Calculated properties

## Hf0.5Zr0.5O2:Ho (Pca2₁, 6.25% cation-site substitution, 1.56% of O sites vacant for charge balance), mechanically free, single Hf15Zr15Ho2O63 SQS, monodomain, long axis as 1, polarization as 3, sign of P taken from the fluorite reference
DFT (LDA) results
remark: not checked against measurements
elastic stiffness C11: 395 GPa
elastic stiffness C22: 390 GPa
elastic stiffness C33: 379 GPa
elastic stiffness C23: 134 GPa
elastic stiffness C13: 133 GPa
elastic stiffness C12: 166 GPa

## indium(III) arsenide (InAs) (space group No. 216), As_In at the (111) CTB, rotational twin, charge state 0
HSE06 on r2SCAN geometries results
remark: not checked against measurements
ΔE_seg (site adjacent to the fault plane, nearest position, negative = segregation favored): -0.016 eV
E_seg at the most stable site near the fault, negative for binding: -0.045 eV

## unmodified copper (100), ordered monolayer of the phosphonic acid C4H11O3P (R-PO(OH)2 → RPO3* + H2, R = butyl), coverage 3.94 molecules nm⁻², 1 per surface cell
rev-vdW-DF2 results
number of gauche defects in the tails: 0 per cell
mean number of adsorbate–substrate bonds: 4 per molecule
average adsorbate–substrate bond length d(O–Cu): 1.97 Å

## F on O's site in amorphous In-Ga-Zn oxide (In:Ga:Zn = 5:1:3), at an O site originally bonded to Ga at 1.79 Å, Zn at 1.88 Å, In at 2.10 Å
DD-PBE0 results
remark: a learned potential made the glass; not checked against measurements; one site in one model
V_O filling energy per ½F2 (charge 0 vacant, +1 occupied, ε_F at the CBM, negative if energy is released): -4.24 eV
V_O filling energy per ½F2 (charge +2 vacant, +1 occupied, ε_F at the CBM, negative if energy is released): -4.19 eV

## a-In–Ga–Zn–O with cation ratio In:Ga:Zn = 3:1:2, O atom (bonded to 2 Ga and 1 Zn at 1.84 to 2.02 Å), undefected host, quenched structure no. 6
DFT (r2SCAN) results
remark: such values missed their lab check; a learned potential made the glass
nuclear quadrupole coupling constant C_Q of ¹⁷O: -3.00 MHz
quadrupolar asymmetry parameter η_Q: 0.83

## methylated amorphous SiO2 (a model of SiOCH), with 2.8 Si-CH3 and 1.4 OH per nm², reaction Mo(PhEt)2 → Mo(PhEt)* + PhEt (Mo(PhEt)2 = bis(ethylbenzene)molybdenum), 1.45 nm² cell, gas at 10 Pa
transition-state theory on optB88-vdW//r2SCAN+rVV10 results
remark: r2SCAN+rVV10 missed its lab check on sticking probabilities; a higher saddle may lie on the way; a lower path may exist; an approximate top, which may be no true saddle; one patch of a glass that a learned potential made; the saddle covers only part of the step; the saddle may be that of another motion; the slab may have a lower form; with estimated vibrations
common logarithm of the net per-site reaction rate in s⁻¹ at 150 °C, competition from other reactions ignored: -22.7
common logarithm of the net per-site reaction rate in s⁻¹ at 250 °C, competition from other reactions ignored: -18.1
common logarithm of the net per-site reaction rate in s⁻¹ at 350 °C, competition from other reactions ignored: -15.0
common logarithm of the net per-site reaction rate in s⁻¹ at 450 °C, competition from other reactions ignored: -12.7

## H-doped Σ5 (210)[001] symmetric tilt grain boundary of bcc Mo, one impurity atom per 0.89 nm²
DFT (r2SCAN) results
remark: not checked against measurements
E(solute at its most stable site on either fracture surface) − E(solute on an interstitial site in bulk Mo): -1.61 eV

## a-In–Ga–Zn–O with cation ratio In:Ga:Zn = 2:2:1, O atom (bonded to 2 In and 2 Zn; 2.51 Å from the defect) at interstitial H (charge -1; as a hydroxyl; nearest metals Ga at 2.4 Å, In at 2.4 Å, Zn at 2.5 Å, Zn at 2.7 Å and In at 3.1 Å)
LAK on r2SCAN geometries results
remark: such values missed their lab check; a learned potential made the glass; metals trap two of the electrons, and in HSE06 such forms are almost never as stable as charge +1; includes a lasting rearrangement of the glass
nuclear quadrupole coupling constant C_Q of ¹⁷O: 3.03 MHz